First-principles data

## YScCSe (P6̄m2)
HSE results
computed bandgap energy: 0.3 eV

## HfZr2Ni4Sb4 (I-42m)
r²SCAN results
computed bandgap energy: 0.8 eV

## PtO(PO₄) (C2/c)
HSE results
computed bandgap energy: 0.0 eV

## Rb₃GdSb₂O₆ (P3̄m1)
HSE results
computed bandgap energy: 3.8 eV

## Na₃PuV₂S₆ (C2/m)
HSE results
computed bandgap energy: 0.9 eV

## ordered Hg₀.₅Cd₀.₅S (R3m)
HSE results
computed bandgap energy: 1.1 eV

## Li2AgNbS4 (Pmn21)
HSE results
computed bandgap energy: 2.8 eV

## EuRhH₅ (P2₁2₁2₁)
HSE results
computed bandgap energy: 1.2 eV